Computed values

According to DFT (PBEsol), rhombohedral PbGe7 (space group R3, #146) has a formation energy from the elements of 0.17 eV/atom.

According to PET-MAD-S 1.6 (machine-learned potential), orthorhombic InAg2Au (space group Pmmm, #47) has a formation energy from the elements of -0.10 eV/atom.

According to DFT-LDA, tetragonal CdNaPS4 (space group I-4, #82) has a formation energy from the elements of -0.64 eV/atom.

At the hybrid DFT (HSE06) level, chalcopyrite ZnGeSb2 (space group I-42d, #122) shows a formation energy from the elements of -0.07 eV/atom.

At the MACE-MPA-0 (machine-learned potential) level, YCoIn5 (space group P4/mmm) shows a formation energy from the elements of -0.26 eV/atom.

According to r2SCAN+SOC, monoclinic Cu3TlSe2 (space group C2/m, #12) (remark: doubtful: it includes the strain energy of another functional's geometry) has a formation energy from the elements of -0.22 eV/atom.

According to LAK, trigonal Ni2PtFe3 (space group P3m1, #156) (remark: doubtful: it includes the strain energy of another functional's geometry) has a formation energy from the elements of -0.01 eV/atom.

According to DFT (PBEsol), CsTlIn2Cl4 (space group P2/m) has a formation energy from the elements of -1.11 eV/atom.

At the optB86b-vdW level, rhombohedral MoSn2SiO6 (space group R3, #146) (remark: doubtful: it includes the strain energy of another functional's geometry) shows a formation energy from the elements of -1.94 eV/atom.

At the hybrid DFT (HSE06) level, tetragonal WTaGeSi3 (space group P4mm, #99) shows a formation energy from the elements of -0.30 eV/atom.

According to DFT (r2SCAN), trigonal TaZrLaO6 (space group P-31c, #163) has a formation energy from the elements of -3.54 eV/atom.

According to MACE-MPA-0 (machine-learned potential), tetragonal PdLaGeO (space group P4/nmm, #129) (remark: doubtful: it relaxed to a cell whose proportions differ from the given one's by over 8%) has a formation energy from the elements of -1.64 eV/atom.